Calculations on monoclinic TiW₃ [P2/m] (uniaxial strain ε = -1.5% along [001]) with PBE yield a volume per atom of 15.9 Å^3/atom.
With r2SCAN+rVV10, we obtain for InGa5Se4S2 [Cm] (+3.6% biaxial strain in the (100) plane) a theoretical minimum vertical band gap of 1.017 eV.
Calculations on tetragonal YInN₂ [P4/nmm] (+1.6% [110] uniaxial strain, lateral dimensions fixed) with HSE06@PBE yield a theoretical E_g of 1.61 eV.
With PBEsol, we obtain for Sr2HfTiO6 [Amm2] a volume per atom of 12.9 Å^3/atom.